* GaBAs₂ (R3m): MACE-MPA-0 (machine-learned potential) minimum optical phonon frequency ω_min at the Γ point (imaginary modes negative) 85.31 1/cm
* In₂NAs (R3m), ε_biax = -3% in the (0001) plane: r²SCAN minimum optical phonon frequency ω_min at the Γ point (imaginary modes negative) 52.39 1/cm
* HfSn3O8 (Pmmm), +1.5% biaxial strain in the (010) plane: GGA-PBE total energy per atom referenced to zero strain 8.226 meV atom⁻¹, average in-plane normal stress (+ tensile, − compressive) 6.552 GPa
* TlFe₃Se₃ (P6₃/m), ferromagnetic (0001) sheets with alternating magnetization: LDA (remark: doubtful: it includes the strain energy of another functional's geometry) energy difference E − E(FM start) 134.4 meV per Fe atom
* InPdAu₂ (P4/mmm), ε_biax = -2% in the (001) plane: rSCAN N(E) within ~0.2 eV of EF 0.382 states/eV per atom, Fermi-surface average of vF 7.885 10⁵ m/s
* NbTaHfC₃ (I4mm): GGA-PBE (remark: doubtful: it includes the strain energy of another functional's geometry) formation enthalpy -0.7 eV/atom
* GeAs₂S₂Te₂ (I-4m2): GGA-PBE N(E) within ~0.2 eV of EF 0.332 states/eV per atom
* Ga₂ZnRuSc₄ (R-3m), -0.75% [0001] uniaxial strain: GGA-PBEsol a 4.631 Å, c lattice constant 22.43 Å, density 5.810 g/cm3, average nearest-neighbor distance ⟨dNN⟩ 2.775 Å, shortest Sc nearest-neighbour distance 2.739 Å, maximum distance from Sc to its first-shell neighbors 3.250 Å
* aluminum iodide (AlI₃), two-dimensional (2D) nanosheet, biaxial in-plane strain ε = +3%: GGA-PBEsol calculated direct band gap 2.560 eV
* Cd₃SeTe₂ (P3m1), +0.5% [1-100] uniaxial strain: GGA-PBE (remark: doubtful: the gap is so narrow that the bands may be inverted) me* 0.04 m0
* MoWNbSi₆ (Imm2), at 2 GPa: r²SCAN a 3.210 Å, b lattice parameter 7.914 Å, c lattice constant 9.675 Å, density 7.312 g/cm3, average nearest-neighbor distance ⟨dNN⟩ 2.605 Å, shortest Nb nearest-neighbour distance 2.648 Å
* Nb₃TaN₄ (P-6m2), ε_biax = +0.75% in the (0001) plane: GGA-PBE mean atomic volume 11 Å³/atom
* NiTi₂HfSi₄ (Pm), ε_biax = +1.5% in the (100) plane: LDA N(E) within ~0.2 eV of EF 0.586 states/eV per atom
* PtSe2, sheet, +4% uniaxial strain in its plane, at right angles to a shortest lattice vector: GGA-PBEsol total energy per atom referenced to zero strain 13.16 meV atom⁻¹, σ2D (uniaxial, tensile positive) 2.718 N/m
* AlBN2 (Cm), +1% biaxial strain in the (001) plane, other dimensions held: GGA-PBE average nearest-neighbor distance ⟨dNN⟩ 1.598 Å, shortest Al nearest-neighbour distance 1.872 Å, maximum distance from Al to its first-shell neighbors 2.173 Å
* Pt₂SnTaS₈ (P2/m), fixed TaSnPt₂Se₈ cell: r2SCAN+rVV10 N(E) within ~0.4 eV of EF 0.479 states/eV per atom